With HSE06, we obtain for Sn replacing Sb in triclinic Sb2S3 (antimony trisulfide) (P-1) (2i site at (0.39, 0.37, 0.83)) (remark: further charges may be stable) a (+/-) transition level above the valence band of 0.96 eV and a (+/-) transition level below the conduction band of 1.48 eV. Calculations on Y replacing Zr in monoclinic ordered Hf0.5Zr0.5O2 (Pc) (alloy with ordered site occupancy) with r²SCAN (remark: the host may rearrange around Y_Zr(+1)) yield a (+/0) donor level above the valence band of -0.14 eV. With HSE06, we obtain for B replacing Si in triclinic Ru3Al2Si3 (P-1) (2i site at (0.27, 0.03, 0.52)) a (0/-) acceptor level above the valence band of 0.00 eV and a (0/-) acceptor level below the conduction band of 0.60 eV. Calculations on Ga on S's site in Y3GaS6 (Cmc21) (site 4a at 0 0.46 0.77) with DD-RSH-CAM (remark: further charges may be stable) yield a (0/-) acceptor level above the valence band of 2.58 eV, a (0/-) acceptor level below the conduction band of 0.96 eV, a (-/2-) double acceptor level above the valence band of 3.05 eV, a (-/2-) double acceptor level below the conduction band of 0.49 eV, a (2-/3-) triple acceptor level above the valence band of 3.45 eV and a (2-/3-) triple acceptor level below the conduction band of 0.09 eV. Calculations on an In-on-Li antisite in trigonal LiInMo3O8 (P3m1) with HSE06 (remark: further charges may be stable) yield a (2+/+) double donor level above the valence band of 1.86 eV and a (2+/+) double donor level below the conduction band of 0.82 eV. With r²SCAN, we obtain for the complex formed by a substitutional S atom and a substitutional Pt atom in Si (silicon) a (2+/+) double donor level above the valence band of 0.13 eV, a (+/0) donor level above the valence band of 0.49 eV and a (0/2-) transition level above the valence band of 0.85 eV. With r2SCAN with HSE06 band edges, we obtain for a vacancy on the O sublattice in pseudowollastonite-type barium germanate (8f (0.22, 0.41, 0.39)) (remark: further charges may be stable) a (2+/+) double donor level above the valence band of 1.13 eV, a (2+/+) double donor level below the conduction band of 4.29 eV, a (+/0) donor level above the valence band of 2.03 eV and a (+/0) donor level below the conduction band of 3.39 eV. With HSE06, we obtain for N replacing O in monoclinic LuYO2(O2) (Cm) (site at 0.59 0 0.78, multiplicity 2, Wyckoff letter a) a (0/-) acceptor level above the valence band of 2.68 eV and a (0/-) acceptor level below the conduction band of 3.18 eV. Calculations on Mn replacing Mo in monoclinic BaMo3O10 (barium trimolybdate) (P21/c) (Wyckoff 4e, x = 0.35, y = 0.63, z = 0.41) with r2SCAN with HSE06 band edges (remark: further charges may be stable) yield a (+/0) donor level above the valence band of 1.78 eV, a (+/0) donor level below the conduction band of 1.98 eV, a (0/-) acceptor level above the valence band of 2.68 eV, a (0/-) acceptor level below the conduction band of 1.08 eV, a (-/2-) double acceptor level above the valence band of 2.87 eV and a (-/2-) double acceptor level below the conduction band of 0.89 eV. With r2SCAN with HSE06 band edges, we obtain for Si on Ga's site in ScGa3N4 (Cm) (site 2a at 0.5 0 0.49) a (+/0) donor level above the valence band of 3.36 eV and a (+/0) donor level below the conduction band of 0.02 eV. Calculations on Sb replacing Ge in γ-germanium nitride (Fd-3m) (Wyckoff 16d, x = 0.5, y = 0.5, z = 0.5) with HSE06 yield a (+/0) donor level above the valence band of 3.41 eV and a (+/0) donor level below the conduction band of 0.03 eV. Calculations on F replacing O in double perovskite Ba2CaTeO6 with r2SCAN with HSE06 band edges yield a (+/-) transition level above the valence band of 3.72 eV and a (+/-) transition level below the conduction band of 1.50 eV. With HSE06, we obtain for Mn replacing Zn in monoclinic AgZnPO4 (silver zinc phosphate) (P21) (site at 0.06 0.69 0.67, multiplicity 2, Wyckoff letter a) (remark: further charges may be stable) a (+/0) donor level above the valence band of 0.71 eV and a (+/0) donor level below the conduction band of 3.19 eV. Calculations on Cl on O's site next to Ge on Ga's site in beta-Ga2O3 (C2/m) with PBE0 yield a (2+/0) transition level above the valence band of 4.22 eV. Calculations on a vacancy on the N sublattice in monoclinic Mg2TaN3 (C2/m) (Wyckoff 8j, x = 0.25, y = 0.17, z = 0.27) with HSE06 (remark: further charges may be stable) yield a (3+/2+) triple donor level above the valence band of 1.13 eV, a (3+/2+) triple donor level below the conduction band of 1.00 eV, a (2+/+) double donor level above the valence band of 1.61 eV, a (2+/+) double donor level below the conduction band of 0.52 eV, a (+/0) donor level above the valence band of 2.13 eV and a (+/0) donor level below the conduction band of 0.00 eV. With HSE06, we obtain for N replacing O in tetragonal GaO (gallium monoxide) (P41212) a (0/-) acceptor level above the valence band of 1.70 eV and a (0/-) acceptor level below the conduction band of 3.16 eV.